Computed values

gaseous Ir(MeCp)(C4H6), C4H6: butadiene by PBE0-D3(BJ) -> shortest Ir-C distance (centre to ligand) 2.108 Å, longest Ir-C distance (centre to ligand) 2.242 Å, intrinsic atomic orbital charge on the central Ir 0.78 e, Bader charge on the central Ir 0.56 e
gaseous Ir(allyl)(CO)2⁺, doublet, cation of: (allyl)dicarbonyliridium by ωB97X-D3(BJ) -> shortest Ir-C distance (center to ligand) 1.972 Å, longest Ir-C distance (center to ligand) 2.192 Å, C-Ir-C angle 98 degrees, C-Ir-allyl angle 131 degrees
gaseous IrCp(cod)⁻, doublet, anion of: (1,5-cyclooctadiene)(cyclopentadienyl)iridium by ωB97X-D3(BJ) (remark: the ion is at best metastable) -> shortest Ir-C distance (center to ligand) 2.095 Å, longest Ir-C distance (center to ligand) 2.871 Å, Cp-Ir-cod angle 176 degrees
gaseous IrCp(CO)(N2), name: carbonyl(cyclopentadienyl)(dinitrogen)iridium by ωB97X-D3(BJ) -> shortest Ir-C distance (center to ligand) 1.848 Å, longest Ir-C distance (center to ligand) 2.289 Å, Ir-N distance (center to ligand) 1.948 Å, C-Ir-Cp angle 136 degrees, C-Ir-N angle 90 degrees, Cp-Ir-N angle 133 degrees
gaseous IrCp(C2Me2)(CO), name: (2-butyne)(carbonyl)(cyclopentadienyl)iridium by ωB97X-D3(BJ) -> shortest Ir-C distance (center to ligand) 1.827 Å, longest Ir-C distance (center to ligand) 2.298 Å, C-Ir-C2Me2 angle 91 degrees, C-Ir-Cp angle 137 degrees, C2Me2-Ir-Cp angle 132 degrees
gaseous IrCp(CO)(CNMe)⁺, doublet, cation of: carbonyl(cyclopentadienyl)(methyl isocyanide)iridium by ωB97X-D3(BJ) -> shortest Ir-C distance (center to ligand) 1.911 Å, longest Ir-C distance (center to ligand) 2.249 Å, C-Ir-C angle 94 degrees, smallest C-Ir-Cp angle 131 degrees, largest C-Ir-Cp angle 132 degrees